Computed values

Compound & Symmetry & Case & Theory & Remark & Result \\
\hline
PtRhB$_2$ & F222 & - & HSE & - & N(E) within ~0.4 eV of E$_F$ 0.328 states/eV per atom; maximum zone-centre phonon frequency ω$_{max}$ of the modelled cell 800.4 cm^-1 \\
titanium monosulphide (TiS) & P$\bar{6}$m2 & - & AM05 & - & N(E) within ~0.4 eV of E$_F$ 0.339 states/eV per atom \\
CuFePtNi$_3$ & P4mm & - & r²SCAN & - & N(E) within ~0.4 eV of E$_F$ 0.891 states/eV per atom; spin polarization P close to the Fermi level -61.55 %; maximum zone-centre phonon frequency ω$_{max}$ of the modelled cell 282.6 cm^-1; highest spin moment of any atom 3.148 Bohr magnetons \\
LaY$_3$O & P4/mmm & - & GGA-PBEsol & - & N(E) within ~0.4 eV of E$_F$ 1.117 states/eV per atom; Voigt–Reuss–Hill shear modulus 35.36 GPa; polycrystalline Young's modulus (Hill) 89.36 GPa; maximum zone-centre phonon frequency ω$_{max}$ of the modelled cell 307.5 cm^-1; Poisson's ratio (Voigt–Reuss–Hill average) 0.264; aggregate compressional wave velocity V$_P$ 4.371 km s⁻¹ \\
La2W4Si3GeC2 & I4mm & - & r2SCAN+SOC & - & N(E) within ~0.4 eV of E$_F$ 0.389 states/eV per atom; energy of mixing ΔE$_{mix}$ (reference states: LaW$_2$Si$_2$C and LaW$_2$Ge$_2$C, both in space group P4/mmm) -2.536 meV atom⁻¹ \\
Zr2Co & I4/mcm & - & HSE & - & N(E) within ~0.4 eV of E$_F$ 0.712 states/eV per atom \\
La2LuY3Bi6 & C2/m & - & WC & - & N(E) within ~0.4 eV of E$_F$ 0.185 states/eV per atom \\
RuTi$_2$ & I4/mmm & - & r2SCAN-L & - & N(E) within ~0.4 eV of E$_F$ 1.030 states/eV per atom \\
Co$_4$SiGe & P4/mmm & - & GGA-PBEsol & - & N(E) within ~0.4 eV of E$_F$ 1.524 states/eV per atom; maximum zone-centre phonon frequency ω$_{max}$ of the modelled cell 430.1 cm^-1; energy of mixing ΔE$_{mix}$ (reference states: Co$_2$Si and Co$_2$Ge, both in space group Fm$\bar{3}$m) 0.069 meV atom⁻¹ \\
VRuAu2 & P4/mmm & - & r²SCAN & doubtful & N(E) within ~0.4 eV of E$_F$ 0.590 states/eV per atom; spin polarization P close to the Fermi level 78.77 %; maximum zone-centre phonon frequency ω$_{max}$ of the modelled cell 224.7 cm^-1; highest spin moment of any atom 2.037 Bohr magnetons \\
niobium monoboride (NbB) & P2$_1$/m & - & r2SCAN+SOC & - & N(E) within ~0.4 eV of E$_F$ 0.233 states/eV per atom \\
PtAgCu$_3$ & Cm & - & MS-PBEl & - & N(E) within ~0.4 eV of E$_F$ 0.339 states/eV per atom \\
Ca4RuIr3Ga2Si2 & Fmm2 & - & r2SCAN+rVV10 & - & N(E) within ~0.4 eV of E$_F$ 0.363 states/eV per atom \\
Cu4SiGeTe6 & Cm & - & r2SCAN+rVV10 & - & N(E) within ~0.4 eV of E$_F$ 0.197 states/eV per atom \\
MnCo$_2$Al$_3$ & Cmmm & - & HSE & not the ground state & N(E) within ~0.4 eV of E$_F$ 0.259 states/eV per atom; highest spin moment of any atom 3.663 Bohr magnetons \\
Sn2TeS2 & C2/m & - & r2SCAN+rVV10 & - & N(E) within ~0.4 eV of E$_F$ 0.371 states/eV per atom; Voigt–Reuss–Hill shear modulus 16.09 GPa; polycrystalline Young's modulus (Hill) 41.91 GPa; maximum zone-centre phonon frequency ω$_{max}$ of the modelled cell 258.5 cm^-1; Poisson's ratio (Voigt–Reuss–Hill average) 0.303; aggregate compressional wave velocity V$_P$ 3.225 km s⁻¹ \\
VNbO$_4$ & Cmm2 & - & SCAN & - & N(E) within ~0.4 eV of E$_F$ 0.356 states/eV per atom; spin polarization P close to the Fermi level 95.80 %; highest spin moment of any atom 1.780 Bohr magnetons \\
Sr2La4Pd3Pt3 & I4/mmm & - & r²SCAN & - & N(E) within ~0.4 eV of E$_F$ 0.534 states/eV per atom \\
Co$_5$Si & P2/m & - & PBEsol+SOC & - & N(E) within ~0.4 eV of E$_F$ 1.337 states/eV per atom; highest spin moment of any atom 1.338 Bohr magnetons; maximum absolute m$_{orb}$ over all atomic sites 0.060 Bohr magnetons \\
Y$_5$C & C2/m & - & HSE & - & N(E) within ~0.4 eV of E$_F$ 0.949 states/eV per atom \\
Ba$_2$TaNbO$_6$ & Fm$\bar{3}$m & - & GGA-PBEsol & - & N(E) within ~0.4 eV of E$_F$ 0.251 states/eV per atom; Voigt–Reuss–Hill shear modulus 97.48 GPa; polycrystalline Young's modulus (Hill) 249.9 GPa; maximum zone-centre phonon frequency ω$_{max}$ of the modelled cell 727.5 cm^-1; energy of mixing ΔE$_{mix}$ (reference states: BaNbO$_3$ and BaTaO$_3$, both in space group Pm$\bar{3}$m) -5.341 meV atom⁻¹; Poisson's ratio (Voigt–Reuss–Hill average) 0.282 \\
TaV$_2$C$_3$ & P4/nmm & on the lattice of TaNb2C3 & r²SCAN & - & N(E) within ~0.4 eV of E$_F$ 0.644 states/eV per atom \\
Ti$_5$S$_2$Se$_6$Te$_2$ & P3m1 & +2% biaxial strain in the (0001) plane & LDA & - & N(E) within ~0.4 eV of E$_F$ 0.511 states/eV per atom; strain energy 7.132 meV atom⁻¹; average in-plane normal stress (+ tensile, − compressive) 2.702 GPa \\
ScPt2Zn & Fmmm & - & HSE & - & N(E) within ~0.4 eV of E$_F$ 0.251 states/eV per atom \\
Ta$_5$NbC$_2$N$_4$ & Amm2 & - & GGA-PBEsol & - & N(E) within ~0.4 eV of E$_F$ 0.247 states/eV per atom; Voigt–Reuss–Hill shear modulus 176.4 GPa; polycrystalline Young's modulus (Hill) 444.8 GPa; Poisson's ratio (Voigt–Reuss–Hill average) 0.261; aggregate compressional wave velocity V$_P$ 6.469 km s⁻¹; transverse elastic wave velocity in the polycrystal 3.682 km s⁻¹ \\
HfAsBi & P4/nmm & - & HSE & doubtful & N(E) within ~0.4 eV of E$_F$ 0.123 states/eV per atom \\
hcp Ru & P63/mmc & - & OFR2 & - & N(E) within ~0.4 eV of E$_F$ 0.817 states/eV per atom \\
SrPtSi$_3$ & Fmm2 & - & HSEsol & - & N(E) within ~0.4 eV of E$_F$ 0.247 states/eV per atom \\
In$_6$GaSb$_7$ & R3m & - & LDA & - & N(E) within ~0.4 eV of E$_F$ 0.073 states/eV per atom \\
Hf$_2$Ti$_2$BiSb & I4mm & - & optB86b-vdW & - & N(E) within ~0.4 eV of E$_F$ 0.732 states/eV per atom \\
L10 IrMn & P4/mmm & +0.75% uniaxial strain along [001] & r²SCAN & - & N(E) within ~0.4 eV of E$_F$ 1.118 states/eV per atom; maximum zone-centre phonon frequency ω$_{max}$ of the modelled cell 244.9 cm^-1; highest spin moment of any atom 3.450 Bohr magnetons; strain energy 0.470 meV atom⁻¹; uniaxial stress (tension positive) 1.144 GPa \\
In$_2$SnPb & F222 & - & PBEsol+D3(BJ) & - & N(E) within ~0.4 eV of E$_F$ 0.493 states/eV per atom \\